Compound & System & Theory & Remark & Result \\
\hline
amorphous mixed oxide of indium, gallium and zinc in the atomic proportions 1:1:2 & Zn atom (neighbours O at 1.90, 1.96 and 2.00 Å; H at 1.64 Å; nearest metal Zn at 2.70 Å; 1.64 Å from the defect) at an O vacancy holding one H (charge -1; as H on metal; the missing O was bonded to 1 In, 1 Ga and 2 Zn; nearest metals In at 1.7 Å, In at 2.1 Å, Zn at 2.2 Å, Ga at 2.7 Å and Zn at 3.2 Å) & LAK on r²SCAN geometries & such values missed their lab check; a learned potential made the glass; metals trap two of the electrons, and in HSE06 such forms are almost never as stable as charge +1; includes a lasting rearrangement of the glass & ⁶⁷Zn NMR quadrupolar coupling parameter C_Q -17.3 MHz; quadrupolar asymmetry 0.86 \\
amorphous mixed oxide of indium, gallium and zinc in the atomic proportions 1:1:4 & Zn atom (bonded to 4 O; 2.08 Å from the defect) at an O vacancy (charge +2; the missing O was bonded to 4 Zn; nearest metals Zn at 2.0 Å, Zn at 2.1 Å, Zn at 2.2 Å, Zn at 2.8 Å and Zn at 3.3 Å) & LAK on r²SCAN geometries & such values missed their lab check; a learned potential made the glass & ⁶⁷Zn NMR quadrupolar coupling parameter C_Q 40.1 MHz \\
amorphous InGaZnO$_{4}$ generated with a cooling rate of 3 K/ps & Zn atom (with a share of the trapped electrons; neighbours O at 1.96, 2.21 and 2.31 Å; nearest metal Zn at 2.53 Å; 1.57 Å from the defect) at an O vacancy holding one H (charge -1; as H on metal; the missing O was bonded to 2 Ga and 2 Zn; nearest metals Zn at 1.3 Å, Zn at 1.6 Å, Ga at 2.3 Å, In at 2.8 Å and Ga at 3.2 Å) & LAK on r²SCAN geometries & such values missed their lab check; a learned potential made the glass; it may ionize in a larger cell; metals trap two of the electrons, and in HSE06 such forms are almost never as stable as charge +1 & ⁶⁷Zn NMR quadrupolar coupling parameter C_Q -30.5 MHz; quadrupolar asymmetry 0.20 \\
amorphous In-Zn-O with In:Zn = 1:3 & Zn atom (bonded to 4 O; 2.77 Å from the defect) at interstitial H (charge -1; as H on metal; nearest metals Zn at 1.7 Å, Zn at 1.7 Å, Zn at 2.5 Å, Zn at 2.7 Å and Zn at 2.8 Å) & r²SCAN & such values missed their lab check; a learned potential made the glass; usually not the lowest form at this charge & ⁶⁷Zn NMR quadrupolar coupling parameter C_Q 30.5 MHz; quadrupolar asymmetry 0.75 \\
amorphous mixed oxide of indium, gallium and zinc in the atomic proportions 1:3:6 & Zn atom (bonded to 4 O; 2.09 Å from the defect) at an O vacancy holding two H (charge +2; as one H on metal and a hydroxyl; the missing O was bonded to 1 Ga and 3 Zn; nearest metals Ga at 1.7 Å, Zn at 2.0 Å, Zn at 2.1 Å, Zn at 2.4 Å and Ga at 3.3 Å) & r²SCAN & such values missed their lab check; a learned potential made the glass; includes a lasting rearrangement of the glass & ⁶⁷Zn NMR quadrupolar coupling parameter C_Q -15.9 MHz; quadrupolar asymmetry 0.42 \\
amorphous In-Zn oxide (In:Zn = 1:1) & Zn atom (bonded to 4 O; 2.89 Å from the defect) at interstitial H (charge +1; as a hydroxyl; nearest metals In at 2.5 Å, In at 2.7 Å, In at 2.7 Å, Zn at 2.8 Å and Zn at 2.9 Å) & LAK on r²SCAN geometries & such values missed their lab check; a learned potential made the glass; includes a lasting rearrangement of the glass & ⁶⁷Zn NMR quadrupolar coupling parameter C_Q -9.5 MHz \\
amorphous In-Ga-Zn oxide (In:Ga:Zn = 2:1:2) & Zn atom (bonded to 5 O; to 6 O without the defect; 2.84 Å from the defect) at an O vacancy holding two H (charge +2; as one H on metal and a hydroxyl; the missing O was bonded to 2 In and 2 Zn; nearest metals In at 2.2 Å, In at 2.6 Å, Zn at 2.7 Å, Zn at 3.0 Å and In at 3.8 Å) & LAK on r²SCAN geometries & such values missed their lab check; a learned potential made the glass; the structure isn't a minimum in HSE06 & ⁶⁷Zn NMR quadrupolar coupling parameter C_Q -30.7 MHz \\
amorphous In-Zn-O with In:Zn = 1:5 & Zn atom (bonded to 4 O at 1.94 to 2.10 Å), defect-free, quenched sample 2 & r²SCAN with semicore states & such values missed their lab check; a learned potential made the glass; the sign means little, as η is near 1 & ⁶⁷Zn NMR quadrupolar coupling parameter C_Q 15.2 MHz \\
amorphous mixed oxide of indium, gallium and zinc in the atomic proportions 1:3:2 & Zn atom (bonded to 4 O; 2.52 Å from the defect) at interstitial H (charge +1; as a hydroxyl; nearest metals Zn at 2.4 Å, Zn at 2.5 Å, Ga at 2.6 Å, Zn at 2.7 Å and In at 2.7 Å) & LAK on r²SCAN geometries & such values missed their lab check; a learned potential made the glass & ⁶⁷Zn NMR quadrupolar coupling parameter C_Q 24.2 MHz \\
amorphous mixed oxide of indium, gallium and zinc in the atomic proportions 2:1:1 & Zn atom (bonded to 4 O; 3.05 Å from the defect) (the higher in coupling of 2 such) at an O vacancy holding two H (charge 0; as two H on metals; the missing O was bonded to 2 Ga and 1 Zn; nearest metals Ga at 1.9 Å, Zn at 1.9 Å, Ga at 2.2 Å, Ga at 2.8 Å and In at 3.6 Å) & LAK on r²SCAN geometries & such values missed their lab check; a learned potential made the glass; includes a lasting rearrangement of the glass & ⁶⁷Zn NMR quadrupolar coupling parameter C_Q 22.9 MHz \\
amorphous mixed oxide of indium, gallium and zinc in the atomic proportions 5:1:3 & Zn atom (neighbours O at 1.98, 1.99 and 1.99 Å; H at 1.63 Å; nearest metal Zn at 2.86 Å; 1.63 Å from the defect) at interstitial H (charge -1; as H on metal; nearest metals Zn at 1.6 Å, Zn at 1.7 Å, Zn at 2.9 Å, In at 2.9 Å and Ga at 3.0 Å) & r²SCAN & such values missed their lab check; a learned potential made the glass; usually not the lowest form at this charge & ⁶⁷Zn NMR quadrupolar coupling parameter C_Q -8.2 MHz; quadrupolar asymmetry 0.30 \\
amorphous mixed oxide of indium, gallium and zinc in the atomic proportions 4:2:3 & Zn atom (bonded to 5 O; 3.45 Å from the defect) at an O vacancy holding one H (charge +1; as H on metal; the missing O was bonded to 2 In and 1 Ga; nearest metals Ga at 1.7 Å, In at 2.2 Å, In at 2.3 Å, Zn at 2.7 Å and Zn at 3.5 Å) & LAK on r²SCAN geometries & such values missed their lab check; a learned potential made the glass; the sign means little, as η is near 1 & ⁶⁷Zn NMR quadrupolar coupling parameter C_Q 14.8 MHz \\
amorphous mixed oxide of indium, gallium and zinc in the atomic proportions 2:2:1 & Zn atom (bonded to 4 O; 2.70 Å from the defect) at interstitial H (charge -1; as a hydroxyl; nearest metals Ga at 2.7 Å, Zn at 2.7 Å, In at 2.9 Å, In at 2.9 Å and In at 3.1 Å) & LAK on r²SCAN geometries & such values missed their lab check; a learned potential made the glass; metals trap two of the electrons, and in HSE06 such forms are almost never as stable as charge +1 & ⁶⁷Zn NMR quadrupolar coupling parameter C_Q 16.2 MHz \\